- Li3Pb7 (P6_3mc, hexagonal): r²SCAN net magnetic moment μ 0.00 μB per atom
- CrSnO2F (P4mm, tetragonal): r2SCAN+rVV10 net magnetic moment μ 0.00 μB per atom
- CeGeO4 (I41/amd): r2SCAN+rVV10 net magnetic moment μ 0.00 μB per atom
- CaAlCH (P4/nmm, tetragonal): r²SCAN net magnetic moment μ 0.00 μB per atom
- NaAlS2 (I-42d, tetragonal): r²SCAN net magnetic moment μ 0.00 μB per atom
- KMgSb (P4/nmm, tetragonal): r2SCAN+rVV10 net magnetic moment μ 0.00 μB per atom
- NaRaI3 (Pnma): r²SCAN net magnetic moment μ 0.00 μB per atom
- CsRbTe (P4/nmm, tetragonal): r2SCAN+rVV10 net magnetic moment μ 0.00 μB per atom
- W3P2S2 (R3m): r²SCAN net magnetic moment μ 0.00 μB per atom
- CaCuH3 (Pm-3m, cubic): r²SCAN net magnetic moment μ 0.00 μB per atom
- SrHF (P-62m, hexagonal): r²SCAN net magnetic moment μ 0.00 μB per atom
- Ti3N3IF2 (Pmmm): optB86b-vdW net magnetic moment μ 0.00 μB per atom
- ordered Hf1.5Zr0.5PbC (P3m1, trigonal): r²SCAN net magnetic moment μ 0.00 μB per atom
- Cd3PI2Br (Pm, monoclinic): HSE06+D3 net magnetic moment μ 0.00 μB per atom
- LaPtSi (P63/mmc): r²SCAN net magnetic moment μ 0.00 μB per atom
- SbAsO4 (P2_1/m, monoclinic): r²SCAN net magnetic moment μ 0.00 μB per atom
- olivine-type Ca2SnS4: r2SCAN+rVV10 net magnetic moment μ 0.00 μB per atom
- Pt3O6(NO2)(NO3) (P312): r2SCAN+D4 net magnetic moment μ 0.00 μB per atom
- MgZr2ON2 (I4/mmm, tetragonal): GGA-PBE net magnetic moment μ 0.00 μB per atom
- Li2ZrP2 (P-3m1, trigonal): r²SCAN net magnetic moment μ 0.00 μB per atom
- HfSnO4 (Pnc2, orthorhombic): HSE net magnetic moment μ 0.00 μB per atom
- ScInOBr2 (Cmcm, orthorhombic): r2SCAN+rVV10 net magnetic moment μ 0.00 μB per atom
- WO3 (R3c, rhombohedral): r2SCAN+U net magnetic moment μ 0.00 μB per atom
- Tl2CdAs2Te5 (P3m1, trigonal): r²SCAN net magnetic moment μ 0.00 μB per atom